At the transition-state theory on optB88-vdW//r²SCAN+rVV10 level, the reaction C5H13O2Si* + H2 → C5H14O2Si + H* at a full inhibitor layer of trimethoxy(propyl)silane (bound by Si(nPr)(OMe)3 + H* → SiC5H13O2* + CH4O; 1.6 per nm²) on amorphous Ta2O5 with 4.7 OH per nm² (1.27 nm² cell, gas at 10 Pa) (remark: r2SCAN+rVV10 missed its lab check on layers' densities and losses; one patch of a glass that a learned potential made; the loss may only thin the layer; the slab has a lower form) shows a log10 of the site-normalized net reaction rate in s⁻¹ at 150 °C, with competing channels neglected of -25.8, a log10 of the site-normalized net reaction rate in s⁻¹ at 250 °C, with competing channels neglected of -20.4, a log10 of the site-normalized net reaction rate in s⁻¹ at 350 °C, with competing channels neglected of -16.7 and a log10 of the site-normalized net reaction rate in s⁻¹ at 450 °C, with competing channels neglected of -14.0. According to RPBE on r²SCAN+rVV10 geometries, (001)-oriented polar orthorhombic Hf<sub>0.5</sub>Zr<sub>0.5</sub>O<sub>2</sub> (space group Pca2_1) between short-circuited (110)-oriented molybdenum electrodes (8 cation planes thick, ordered alloy, bcc Mo strained to fit the film, abrupt single-domain model, polarization counted from cubic fluorite, with La in place of all the outermost cations and 1/2 O removed for each outermost cation at its top interface, at the bottom electrode) (remark: the same calculation in r2SCAN+rVV10 missed its lab check; includes any change in the interface's bonding) has a Φ<sub>n</sub>(P away from electrode) − Φ<sub>n</sub>(P toward electrode) of 0.13 eV. At the PBEsol (partly with r²SCAN force constants) + T-matrix and Boltzmann transport level, Mg<sub>i</sub> in beta-SiC (N<sub>defect</sub> = 1e20 cm^-3, charge state +2, free-carrier scattering omitted) (remark: the same calculation in r2SCAN missed its lab check on dopants that give free carriers; the defect's scattering is probably a little low; may not be converged in the phonon mesh) shows a lattice thermal conductivity at 300 K with a boundary scattering length of 20 nm of 26.5 W m-1 K-1, a lattice thermal conductivity at 300 K with a boundary scattering length of 100 nm of 58.5 W m-1 K-1 and a lattice thermal conductivity at 300 K with a boundary scattering length of 1000 nm of 122 W m-1 K-1. At the one-shot HSE06 on r²SCAN+rVV10 orbitals and geometries level, a free-standing ZrO<sub>2</sub> slab (parent phase: tetragonal P42/nmc, orientation: (001), cation layers: 6) (Miller indices refer to a 3.6 × 3.6 × 5.2 Å cell, 2 O per 26 Å² cell on each surface replaced by 2 F each) (remark: this method missed its lab check; it may have no barrier to the lower form; only metastable; the k-mesh can miss a band edge) shows a depth of the bulk valence band maximum below the higher of the two surface vacuum levels of 9.45 eV and an ionisation energy I from bulk E<sub>v</sub> at the face with lower E<sub>vac</sub> of 9.42 eV. According to transition-state theory on PBEsol, an isolated Ru adatom on Ti(0001) under 1.5% biaxial compressive strain (remark: not checked against measurements; the program warned about an electronic state) has a hop frequency per pathway in the easiest direction at 25 °C of 5.1e+06 s⁻¹, a hop frequency per pathway in the easiest direction at 100 °C of 7e+07 s⁻¹, a hop frequency per pathway in the easiest direction at 250 °C of 1.4e+09 s⁻¹ and a hop frequency per pathway in the easiest direction at 400 °C of 7.3e+09 s⁻¹. At the DFT (r2SCAN) level, Ti at the Rh(111)/β-Si<sub>3</sub>N<sub>4</sub>(0001) coincidence interface (Γ = 1/1.56 atoms/nm², 25:3 interface supercell, twisted by 30°, Si<sub>3</sub>N<sub>4</sub> lattice strained 2% and 2%) (remark: this method missed its lab check; an idealized interface, with no sites tried inside the Si3N4; the host has moments that may be an artifact) shows a ΔW<sub>sep</sub> per solute atom (Rice-Wang), solute on the Rh fracture surface, negative for embrittlement of 0.06 eV and a change in ideal work of separation per area, solute remaining on the Rh surface of 0.01 J m-2. According to rev-vdW-DF2, NHNH on Rh(211) (remark: this method missed its lab check on binding energies) has a harmonic ΔG<sub>ads</sub> at 200 °C, 10 Pa of -1.30 eV, a harmonic ΔG<sub>ads</sub> at 300 °C, 10 Pa of -1.02 eV and a harmonic ΔG<sub>ads</sub> at 400 °C, 10 Pa of -0.75 eV. According to DD-r²SCAN, S<sub>O</sub> in alpha-quartz SiO<sub>2</sub> in P3<sub>2</sub>21 (spin magnetic moments of 0 and 1 μB in charge states +2 and +1, respectively) (remark: it has rearranged away from the named sites; the same atoms are lower as another defect; a lower electronic state was found; one vibration describes it poorly; such values missed their lab check) has a Huang–Rhys factor in charge state +2, starting from the geometry of charge state +1 of 60, an effective phonon energy ħΩ in charge state +2, along the +2/+1 configuration coordinate of 40 meV, a Huang–Rhys factor in charge state +1, starting from the geometry of charge state +2 of 220, an effective phonon energy ħΩ in charge state +1, along the +2/+1 configuration coordinate of 17 meV and a luminescence band width at 0 K for capture of an electron by the defect with charge +2 of 0.79 eV. At the optB88-vdW//r²SCAN+rVV10 level, the reaction O-[C3H9Si]* + Ru(EtCp)2 → O-Ru(EtCp)* + [C3H9Si]EtCp (Ru(EtCp)2 = bis(ethylcyclopentadienyl)ruthenium) at a full inhibitor layer of (dimethylamino)trimethylsilane (bound by SiMe3(NMe2) + H* → SiC3H9* + C2H7N; 3.4 per nm²), less one molecule per cell, on amorphous InGaZnO<sub>4</sub> with 6.9 OH/nm² (1.16 nm² surface unit cell) (remark: not checked against measurements; from a constrained structure, not a true saddle; one patch of a glass that a learned potential made; the slab has a lower form) shows an apparent barrier (transition state vs. separated reactants) of 4.75 eV and an E<sub>a</sub> from the adsorbed state of 5.76 eV. According to DFT (r2SCAN), a free-standing 3.1 nm thick (111) film of Cu in Fm-3m (15 atomic layers, with 9 N atoms/nm² adsorbed in an ordered layer on the top face, 300 K, current along [10-1], by projection on atomic spheres) (remark: the adsorbed layer is unstable against desorbing as molecules) has a ballistic conductance projected onto layer 12 from the top, normalized to the total of 6.5 %, a ballistic conductance projected onto layer 13 from the top, normalized to the total of 6.5 %, a ballistic conductance projected onto layer 14 from the top, normalized to the total of 6.3 % and a ballistic conductance projected onto layer 15 from the top, normalized to the total of 6.4 %. At the one-shot HSE06 on r²SCAN+rVV10 orbitals and geometries level, a free-standing (010) film of 8 cation layers cut from monoclinic (P21/c) HfO2 (bare) (remark: not checked against measurements; the k-mesh can miss a band edge) shows an average bulk-based EA of the two surfaces of 3.24 eV. At the r²SCAN-D4//ωB97X-D3(BJ) level, the gas-phase dissociative ionization e⁻ + SiMe(OEt)2 → SiMe(OEt) + OEt⁺ (rearranged) + 2 e⁻ (remark: not checked against measurements) shows a 0 K thermochemical threshold energy of 9.82 eV.